HfN/2.2 nm HfO2/0.5 nm SiO2 gate stack whose O layer contains 1 C and 2 N by Tsu-Esaki tunnelling with the PBEsol/HSE06 barrier and PBEsol band mass => log₁₀(J_gate) -3.05 A/cm²